Simulation summary

[PBEsol] wurtzite-structure AlN containing 4.17 at.% calcium and 4.17 at.% hafnium relative to total cations, zero pressure, one Al44Ca2Hf2N48 SQS, single-domain state (remark: the same calculation in r2SCAN+rVV10 missed its lab check): piezoelectric coefficient d33 = 8.6 pm/V, piezoelectric coefficient d31 = -3.4 pm/V, piezoelectric coefficient d15 = -3.4 pm/V, d33,f piezo coefficient of a clamped thin film (c-axis direction) = 6.00 pm/V
[PBEsol] wurtzite ZnO doped with Na on 4.17% of cation sites and charge-compensated by vacancies on 2.08% of the O sites, zero pressure, one Zn46Na2O47 SQS, single-domain state (remark: the same calculation in r2SCAN+rVV10 missed its lab check): piezoelectric coefficient d33 = 13.3 pm/V, piezoelectric coefficient d31 = -6.5 pm/V, piezoelectric coefficient d15 = -14.3 pm/V, d33,f piezo coefficient of a clamped thin film (c-axis direction) = 6.47 pm/V
[r²SCAN] polar orthorhombic (Pca2_1) HfO2, Y on 6.25% of cation sites, Ti on 3.12% of cation sites, compensating O vacancies on 1.56% of O sites, σ = 0, Hf29Y2TiO63 SQS (one configuration), monodomain, direction 1 = longest axis, direction 3 = +P defined from the fluorite structure (remark: not checked against measurements): piezoelectric coefficient d33 = -1.3 pm/V, piezoelectric coefficient d31 = -4.4 pm/V, piezoelectric coefficient d32 = -1.7 pm/V, piezoelectric coefficient d15 = -3.2 pm/V, piezoelectric coefficient d24 = 7.5 pm/V, d33,f piezo coefficient of a clamped thin film (c-axis direction) = -2.97 pm/V
[r²SCAN] polar orthorhombic (Pca21) Hf0.5Zr0.5O2 with La on 6.25% of the cation sites and F on 3.12% of the anion sites, stress-free, one quasi-random Hf15Zr15La2O62F2 cell, single domain, axis 1 the long one and 3 along the polarization as counted from fluorite (remark: not checked against measurements): piezoelectric coefficient d33 = -2.0 pm/V, piezoelectric coefficient d31 = -4.9 pm/V, piezoelectric coefficient d32 = -1.6 pm/V, piezoelectric coefficient d15 = -4.4 pm/V, piezoelectric coefficient d24 = 8.5 pm/V, d33,f piezo coefficient of a clamped thin film (c-axis direction) = -3.85 pm/V
[HSE06] O-doped wurtzite GaN with O on 6.25% of anion sites and charge-compensating vacancies on 2.08% of cation sites, relaxed lattice, Ga47N45O3 simulation cell, single ferroelectric domain (remark: the same calculation in r2SCAN+rVV10 missed its lab check): piezoelectric coefficient d33 = 2.7 pm/V, piezoelectric coefficient d31 = -1.5 pm/V, piezoelectric coefficient d15 = -3.2 pm/V, d33,f piezo coefficient of a clamped thin film (c-axis direction) = 1.95 pm/V
[HSE06] wurtzite-structure ZnO containing 16.7 at.% sodium and 16.7 at.% gallium relative to total cations, zero pressure, one Zn32Na8Ga8O48 SQS, single-domain state (remark: the same calculation in r2SCAN+rVV10 missed its lab check): piezoelectric coefficient d33 = 11.1 pm/V, piezoelectric coefficient d31 = -5.2 pm/V, piezoelectric coefficient d15 = -9.4 pm/V, d33,f piezo coefficient of a clamped thin film (c-axis direction) = 6.08 pm/V
[PBEsol] ZrO2:Nd (Pca2₁, 12.5% cation-site substitution, 3.12% of O sites vacant for charge balance), σ = 0, Zr28Nd4O62 SQS (one configuration), monodomain, direction 1 = longest axis, direction 3 = +P defined from the fluorite structure (remark: not checked against measurements; the polar phase is strongly distorted): piezoelectric coefficient d33 = 0.8 pm/V, piezoelectric coefficient d31 = 2.0 pm/V, piezoelectric coefficient d32 = -2.1 pm/V, piezoelectric coefficient d15 = 5.1 pm/V, piezoelectric coefficient d24 = 15.3 pm/V, d33,f piezo coefficient of a clamped thin film (c-axis direction) = 0.53 pm/V
[HSE06] polar Pca2₁ phase of HfO2 with 37.5 cat.% Ce, σ = 0, Hf20Ce12O64 SQS (one configuration), monodomain, direction 1 = longest axis, direction 3 = +P defined from the fluorite structure (remark: not checked against measurements; the polar phase is strongly distorted; functionals disagree widely): piezoelectric coefficient d33 = 0.1 pm/V, d33,f piezo coefficient of a clamped thin film (c-axis direction) = 0.30 pm/V
[PBEsol] wurtzite AlN with Be on 4.17% of the cation sites and Sn on 4.17% of the cation sites, stress-free, one quasi-random Al44Be2Sn2N48 cell, single domain (remark: the same calculation in r2SCAN+rVV10 missed its lab check): piezoelectric coefficient d33 = 6.1 pm/V, piezoelectric coefficient d31 = -2.5 pm/V, piezoelectric coefficient d15 = -3.2 pm/V, d33,f piezo coefficient of a clamped thin film (c-axis direction) = 4.53 pm/V
[LDA] polar Pca2₁ phase of HfO2 with 9.38 cat.% Si, σ = 0, Hf29Si3O64 SQS (one configuration), monodomain, direction 1 = longest axis, direction 3 = +P defined from the fluorite structure (remark: not checked against measurements; uncertain, as one strain is very soft): piezoelectric coefficient d33 = -7.4 pm/V, piezoelectric coefficient d31 = -6.1 pm/V, piezoelectric coefficient d32 = -0.2 pm/V, piezoelectric coefficient d15 = -36.2 pm/V, piezoelectric coefficient d24 = 22.1 pm/V
[HSE06] wurtzite-structure AlN containing 4.17 at.% zinc and 4.17 at.% hafnium relative to total cations, zero pressure, one Al44Zn2Hf2N48 SQS, single-domain state (remark: the same calculation in r2SCAN+rVV10 missed its lab check): piezoelectric coefficient d33 = 6.5 pm/V, piezoelectric coefficient d31 = -2.6 pm/V, piezoelectric coefficient d15 = -2.8 pm/V, d33,f piezo coefficient of a clamped thin film (c-axis direction) = 4.78 pm/V
[r²SCAN+rVV10] wurtzite Zn0.67Mg0.33O with Li on 4.17% of the cation sites and compensating vacancies on 2.08% of the O sites, stress-free, one quasi-random Zn30Mg16Li2O47 cell, single domain (remark: this method missed its lab check): piezoelectric coefficient d33 = 17.7 pm/V, piezoelectric coefficient d31 = -7.9 pm/V, piezoelectric coefficient d15 = -11.2 pm/V, d33,f piezo coefficient of a clamped thin film (c-axis direction) = 8.54 pm/V